DFT results

According to r²SCAN and HSE06, Li2CoGeS4 in Pc (remark: signs depend on the cell's orientation) has a piezoelectric strain constant d11 of -3.4 pC/N, a piezoelectric strain constant d12 of 1.4 pC/N, a piezoelectric strain constant d13 of 2.5 pC/N, a piezoelectric strain constant d15 of -2.2 pC/N, a piezoelectric strain constant d24 of 2.8 pC/N and a piezoelectric strain constant d26 of 5.1 pC/N.

According to r²SCAN+rVV10 and r²SCAN, CdMgTeSe in R3m (remark: signs depend on the cell's orientation) has a piezoelectric strain constant d15 of -0.2 pC/N, a piezoelectric strain constant d22 of 3.9 pC/N, a piezoelectric strain constant d31 of 2.4 pC/N and a piezoelectric strain constant d33 of -5.5 pC/N.

At the DFT (r2SCAN) level, Al3GaN4 in Cm (remark: signs depend on the cell's orientation) shows a piezoelectric strain constant d31 of 2.4 pC/N, a piezoelectric strain constant d32 of -1.0 pC/N, a piezoelectric strain constant d33 of -1.2 pC/N and a piezoelectric strain constant d35 of 0.9 pC/N.

At the DFT (r2SCAN) level, AlGaCa2O5 in Ima2 (remark: signs depend on the cell's orientation) shows a piezoelectric strain constant d15 of -4.2 pC/N, a piezoelectric strain constant d24 of -0.2 pC/N, a piezoelectric strain constant d31 of -5.4 pC/N, a piezoelectric strain constant d32 of 1.3 pC/N and a piezoelectric strain constant d33 of 4.8 pC/N.

According to DFT (r2SCAN), GeB4O7 in Pmn21 (remark: signs depend on the cell's orientation) has a piezoelectric strain constant d15 of 3.2 pC/N, a piezoelectric strain constant d24 of 7.9 pC/N, a piezoelectric strain constant d31 of 0.9 pC/N, a piezoelectric strain constant d32 of 2.4 pC/N and a piezoelectric strain constant d33 of 0.8 pC/N.

According to r²SCAN+rVV10 and r²SCAN, SnGaAgTe4 in I-4 (remark: signs depend on the cell's orientation) has a piezoelectric strain constant d14 of 3.5 pC/N, a piezoelectric strain constant d15 of 4.2 pC/N, a piezoelectric strain constant d31 of 6.5 pC/N and a piezoelectric strain constant d36 of 10.4 pC/N.

According to DFT (r2SCAN), GaSb3P6O24 in R3 (remark: signs depend on the cell's orientation) has a piezoelectric strain constant d11 of 0.1 pC/N, a piezoelectric strain constant d14 of 0.0 pC/N, a piezoelectric strain constant d15 of -0.6 pC/N, a piezoelectric strain constant d22 of -0.1 pC/N, a piezoelectric strain constant d31 of -0.2 pC/N and a piezoelectric strain constant d33 of -0.4 pC/N.

At the DFT (r2SCAN) level, LiKSi2O5 in P21 (remark: signs depend on the cell's orientation) shows a piezoelectric strain constant d34 of 0.5 pC/N and a piezoelectric strain constant d36 of 1.1 pC/N.

At the DFT (r2SCAN) level, Ti6Sr2O11N2 in Cm (remark: signs depend on the cell's orientation) shows a piezoelectric strain constant d11 of -2.1 pC/N, a piezoelectric strain constant d12 of 2.2 pC/N, a piezoelectric strain constant d13 of -5.3 pC/N, a piezoelectric strain constant d15 of 6.0 pC/N, a piezoelectric strain constant d24 of 4.9 pC/N and a piezoelectric strain constant d26 of -8.5 pC/N.

At the DFT (r2SCAN) level, Ca4As2S in I-42d (remark: signs depend on the cell's orientation) shows a piezoelectric strain constant d14 of 8.3 pC/N and a piezoelectric strain constant d36 of 24.5 pC/N.

At the DFT (r2SCAN) level, monoclinic Cu2SiS3 in Cc (remark: signs depend on the cell's orientation) shows a piezoelectric strain constant d31 of 0.4 pC/N, a piezoelectric strain constant d32 of -0.4 pC/N, a piezoelectric strain constant d33 of 0.8 pC/N and a piezoelectric strain constant d35 of -0.8 pC/N.

According to DFT (r2SCAN), ZnHgS2 in Pna21 (remark: signs depend on the cell's orientation) has a piezoelectric strain constant d15 of 12.7 pC/N, a piezoelectric strain constant d24 of 11.8 pC/N, a piezoelectric strain constant d31 of 3.6 pC/N, a piezoelectric strain constant d32 of 4.4 pC/N and a piezoelectric strain constant d33 of -6.7 pC/N.

At the DFT (r2SCAN) level, half-Heusler ScAuSn in F-43m (remark: signs depend on the cell's orientation) shows a piezoelectric strain constant d14 of 3.8 pC/N.

At the r²SCAN and HSE06 level, Sr3O6P in Cmc21 (remark: signs depend on the cell's orientation) shows a piezoelectric strain constant d15 of 2.2 pC/N, a piezoelectric strain constant d24 of -5.8 pC/N, a piezoelectric strain constant d31 of 0.8 pC/N, a piezoelectric strain constant d32 of -4.0 pC/N and a piezoelectric strain constant d33 of -3.3 pC/N.

At the DFT (r2SCAN) level, Na3VO4·3H2O in R3 (remark: signs depend on the cell's orientation) shows a piezoelectric strain constant d11 of -1.3 pC/N, a piezoelectric strain constant d14 of 5.0 pC/N, a piezoelectric strain constant d15 of -10.8 pC/N, a piezoelectric strain constant d22 of -6.6 pC/N, a piezoelectric strain constant d31 of -2.6 pC/N and a piezoelectric strain constant d33 of -3.0 pC/N.

According to DFT (r2SCAN), VCu3Te2S2 in Cmm2 (remark: signs depend on the cell's orientation) has a piezoelectric strain constant d15 of 6.9 pC/N, a piezoelectric strain constant d24 of -9.2 pC/N, a piezoelectric strain constant d31 of -0.1 pC/N, a piezoelectric strain constant d32 of -2.7 pC/N and a piezoelectric strain constant d33 of 0.9 pC/N.

According to DFT (r2SCAN), AlPO4 in P21 (remark: signs depend on the cell's orientation) has a piezoelectric strain constant d34 of -5.9 pC/N and a piezoelectric strain constant d36 of 0.2 pC/N.

At the DFT (r2SCAN) level, Zn4CdS5 in P3m1 (remark: signs depend on the cell's orientation) shows a piezoelectric strain constant d15 of -6.1 pC/N, a piezoelectric strain constant d22 of 1.3 pC/N, a piezoelectric strain constant d31 of -1.5 pC/N and a piezoelectric strain constant d33 of 2.3 pC/N.

According to DFT (r2SCAN), ZrSrGe2O7 in C2 (remark: signs depend on the cell's orientation) has a piezoelectric strain constant d34 of -13.4 pC/N and a piezoelectric strain constant d36 of 4.5 pC/N.

At the DFT (r2SCAN) level, Al2BiLaO6 in Imm2 (remark: signs depend on the cell's orientation) shows a piezoelectric strain constant d15 of 38.1 pC/N, a piezoelectric strain constant d24 of 5.7 pC/N, a piezoelectric strain constant d31 of 4.7 pC/N, a piezoelectric strain constant d32 of -1.5 pC/N and a piezoelectric strain constant d33 of 10.1 pC/N.

At the r²SCAN+rVV10 and r²SCAN level, Ag3TaSe2S2 in Cmm2 (remark: signs depend on the cell's orientation) shows a piezoelectric strain constant d15 of 6.9 pC/N, a piezoelectric strain constant d24 of -7.9 pC/N, a piezoelectric strain constant d31 of 3.1 pC/N, a piezoelectric strain constant d32 of -3.1 pC/N and a piezoelectric strain constant d33 of -0.1 pC/N.

At the DFT (r2SCAN) level, La2Al2GeS8 in Cmc21 (remark: signs depend on the cell's orientation) shows a piezoelectric strain constant d15 of 0.9 pC/N, a piezoelectric strain constant d24 of 10.9 pC/N, a piezoelectric strain constant d31 of -2.9 pC/N, a piezoelectric strain constant d32 of -1.6 pC/N and a piezoelectric strain constant d33 of 13.4 pC/N.

According to DFT (r2SCAN), AlCuTeSe in Cc (remark: signs depend on the cell's orientation) has a piezoelectric strain constant d11 of -0.7 pC/N, a piezoelectric strain constant d12 of 0.2 pC/N, a piezoelectric strain constant d13 of 0.6 pC/N, a piezoelectric strain constant d15 of 0.1 pC/N, a piezoelectric strain constant d24 of 0.1 pC/N and a piezoelectric strain constant d26 of -0.1 pC/N.

According to DFT (r2SCAN), SrCaAl2Si2N6 in P1 (remark: signs depend on the cell's orientation) has a piezoelectric strain constant d21 of 0.7 pC/N, a piezoelectric strain constant d22 of -0.3 pC/N, a piezoelectric strain constant d23 of -1.3 pC/N, a piezoelectric strain constant d24 of 0.0 pC/N, a piezoelectric strain constant d25 of 3.2 pC/N and a piezoelectric strain constant d26 of -4.7 pC/N.